Simulation summary

* a-InGaZnO4 (low density, 5.24 g/cc), O atom (neighbours Ga at 1.88 Å (which has 4 O), In at 2.10 Å (6 O), Zn at 2.22 Å (5 O), In at 2.36 Å (5 O); 2.82 Å from the defect) at an O vacancy (charge +2; the missing O was bonded to 1 In, 1 Ga and 2 Zn; nearest metals In at 2.3 Å, Zn at 2.4 Å, Zn at 2.5 Å, Ga at 2.8 Å and Zn at 3.4 Å): r²SCAN (remark: such values missed their lab check; a learned potential made the glass) ¹⁷O quadrupole coupling constant (C_Q) 2.66 MHz, quadrupole asymmetry parameter η 0.69